{"formula": "Al2 Co5 Ga4", "sg": "Imm2", "xc": "PBEsol", "volume [Å³/atom]": 12.1}
{"formula": "S1 Se1 Zr1", "sg": "Pnma", "xc": "PBEsol", "volume [Å³/atom]": 18.5}